formula & space group & system & functional & remark & result \\
\hline
CdFeBr$_4$ & - & two-dimensional crystal & DFT (PBE) & - & density of states at the Fermi level 0.759 states/eV per atom; spin polarisation near the Fermi level -100 %; highest spin magnetic moment among all atomic sites 3.464 μ_B \\
ordered NiGe$_{0.5}$Si$_{0.5}$ & Pmc2$_1$ & - & optB86b-vdW & - & density of states at the Fermi level 0.282 states/eV per atom \\
NiZnTe2 & R3m & - & r2SCAN meta-GGA & - & density of states at the Fermi level 0.707 states/eV per atom; Fermi-surface average of v$_F$ 5.184 10⁵ m/s \\
La$_2$MnAlO$_6$ & P4/mmm & - & DFT (PBE) & - & density of states at the Fermi level 0.219 states/eV per atom; spin polarisation near the Fermi level -52.86 %; highest spin magnetic moment among all atomic sites 3.185 μ_B \\
cubic tantalum carbide & - & uniaxial [111] strain of +0.75% & DFT (PBEsol) & - & density of states at the Fermi level 0.320 states/eV per atom; Fermi-surface average of v$_F$ 9.580 10⁵ m/s; strain energy E$_s$ 0.793 meV atom⁻¹; uniaxial stress (+ tensile, − compressive) 3.211 GPa \\
TiTaC2 & R-3m & - & WC & - & density of states at the Fermi level 0.298 states/eV per atom; Fermi-surface average of v$_F$ 7.288 10⁵ m/s \\
CuPH4 & Cmmm & - & DFT-LDA & - & density of states at the Fermi level 0.145 states/eV per atom \\
Hf$_3$NbC$_4$ & Pm$\bar{3}$m & external pressure of 8 GPa & r2SCAN meta-GGA & doubtful & density of states at the Fermi level 0.173 states/eV per atom \\
AgAl & Pmmn & (010)-plane biaxial strain: +2.4% & RPBE & - & density of states at the Fermi level 0.262 states/eV per atom; strain energy E$_s$ 4.507 meV atom⁻¹; mean in-plane stress (negative in compression) 1.536 GPa \\
Mn6AuGaC2 & P4/mmm & - & PW91 & - & density of states at the Fermi level 0.611 states/eV per atom; spin polarisation near the Fermi level -41.91 %; highest spin magnetic moment among all atomic sites 3.062 μ_B \\
AlVRe$_2$ & F$\bar{4}$3m & uniaxial [001] strain of +3% & DFT (PBEsol) & - & density of states at the Fermi level 0.917 states/eV per atom; Fermi-surface average of v$_F$ 3.743 10⁵ m/s; strain energy E$_s$ 4.035 meV atom⁻¹; uniaxial stress (+ tensile, − compressive) 3.183 GPa \\
PtAg$_2$Cu$_3$ & P4mm & - & DFT-LDA & - & density of states at the Fermi level 0.300 states/eV per atom \\